DFT results

According to HSE, a neutral Ag monovacancy in Ag3Zn3In in P63/m, #176 (28-site supercell) has a D(E) averaged from about 0.4 eV below to about 0.4 eV above E_F of 0.233 states/eV per atom. At the rVV10 level, a neutral As monovacancy in Hf2AsP in P63/mmc, #194 (32-site supercell) shows a D(E) averaged from about 0.4 eV below to about 0.4 eV above E_F of 0.338 states/eV per atom. At the optB88-vdW level, Bi on the Te site (site 1 of 3) in a sheet of V2Te3 (dopant: Bi, 16.7%) shows a D(E) averaged from about 0.4 eV below to about 0.4 eV above E_F of 0.634 states/eV per atom. At the r²SCAN level, Y8GeP3Se4 in R-3m, #166 shows a D(E) averaged from about 0.4 eV below to about 0.4 eV above E_F of 0.292 states/eV per atom. At the optB88-vdW level, TaMoCuAl8 in Cm, #8 (remark: doubtful: the average over energy may be far from the value at the Fermi level itself, and can even change the other way) shows a D(E) averaged from about 0.4 eV below to about 0.4 eV above E_F of 0.252 states/eV per atom. According to MS0, neutral vanadium on the W site in V2W in Fd-3m, #227 (24-site supercell) has a D(E) averaged from about 0.4 eV below to about 0.4 eV above E_F of 0.574 states/eV per atom. At the HSE12s level, Mo substituting for Hf (site 1 of 3) in Hf5Zn in Cmmm (1 in 30) shows a D(E) averaged from about 0.4 eV below to about 0.4 eV above E_F of 0.785 states/eV per atom. At the OFR2 level, Bi on the Pb site in PtPb2 in I4/mcm, #140 (1/16 substitution) shows a D(E) averaged from about 0.4 eV below to about 0.4 eV above E_F of 0.483 states/eV per atom. At the optPBE-vdW level, As on the N site in CsBiN in C2/m, #12 (1/8 substitution) shows a D(E) averaged from about 0.4 eV below to about 0.4 eV above E_F of 0.580 states/eV per atom. According to r²SCAN, Mn on the Cu site (site 1 of 3) in AuCu6Sn5 in P-6m2, #187 (1/18 substitution) has a D(E) averaged from about 0.4 eV below to about 0.4 eV above E_F of 0.365 states/eV per atom, a degree of spin polarisation around E_F of -5.49 %, a M_tot per cell of 3.59 μ_B and a max. atomic spin moment m_s of 3.616 μ_B. According to rev-vdW-DF2, Re on the Ta site in TaB2 in P-3m1, #164 (1/18 substitution) has a D(E) averaged from about 0.4 eV below to about 0.4 eV above E_F of 0.346 states/eV per atom. At the GGA-PBEsol level, Ag4Cu4PO5 in C2 (close pair) shows a D(E) averaged from about 0.4 eV below to about 0.4 eV above E_F of 0.271 states/eV per atom, a M_tot per cell of 0.099 μ_B and a max. atomic spin moment m_s of 0.353 μ_B. At the r²SCAN level, a neutral H interstitial defect in Ca5Mg in P-6m2, #187 (24-site supercell) shows a D(E) averaged from about 0.4 eV below to about 0.4 eV above E_F of 1.029 states/eV per atom. According to r2SCAN+SOC, a neutral Sr monovacancy in SrAg2Al5 in Immm, #71 (32-site supercell) has a D(E) averaged from about 0.4 eV below to about 0.4 eV above E_F of 0.281 states/eV per atom. According to DFT-LDA, Pb on the Ag site (next to 8 Ag, 3 Mg and 1 Y) in MgYAg6 in C2/m, #12 (dopant: Pb, 16.7%) has a D(E) averaged from about 0.4 eV below to about 0.4 eV above E_F of 0.351 states/eV per atom. According to GGA-PBEsol, a freestanding sheet of FeNb2S6 has a D(E) averaged from about 0.4 eV below to about 0.4 eV above E_F of 0.413 states/eV per atom, a degree of spin polarisation around E_F of -55.10 % and a max. atomic spin moment m_s of 2.118 μ_B. According to rev-vdW-DF2, In substituting for Hf in Hf3Zn3N in Fd-3m (1 in 12) has a D(E) averaged from about 0.4 eV below to about 0.4 eV above E_F of 0.534 states/eV per atom. According to r2SCAN+SOC, YZrZn in Cmcm has a D(E) averaged from about 0.4 eV below to about 0.4 eV above E_F of 0.775 states/eV per atom. At the r²SCAN level, a neutral Ni monovacancy in Mo2RhNi in Pmmm, #47 (32-site supercell) shows a D(E) averaged from about 0.4 eV below to about 0.4 eV above E_F of 0.735 states/eV per atom. At the HSE level, Mn on the Cr site in CrRh7 in Fm-3m, #225 (1/4 substitution) shows a D(E) averaged from about 0.4 eV below to about 0.4 eV above E_F of 0.748 states/eV per atom, a degree of spin polarisation around E_F of 12.41 % and a max. atomic spin moment m_s of 4.373 μ_B. According to optB88-vdW, Si substituting for Ge (9-fold site) in LaRh6Ge4 in P-6m2 (12.5% Si) has a D(E) averaged from about 0.4 eV below to about 0.4 eV above E_F of 0.410 states/eV per atom. According to mBEEF, Sr substituting for Ba in Ba3Mg4Zn4 in I-42m (1 in 9) has a D(E) averaged from about 0.4 eV below to about 0.4 eV above E_F of 0.780 states/eV per atom. According to GGA-PBEsol, Ti on the Co site in L21 FeCo2Ge (1/16 substitution) (remark: doubtful) has a D(E) averaged from about 0.4 eV below to about 0.4 eV above E_F of 1.046 states/eV per atom, a degree of spin polarisation around E_F of -59.43 %, a M_tot per cell of 39.9 μ_B and a max. atomic spin moment m_s of 2.840 μ_B. At the optB88-vdW level, neutral Mn on the Nb site (site 4 of 5) in Nb14WMn in P4/mmm, #123 (32-site supercell) shows a D(E) averaged from about 0.4 eV below to about 0.4 eV above E_F of 1.167 states/eV per atom.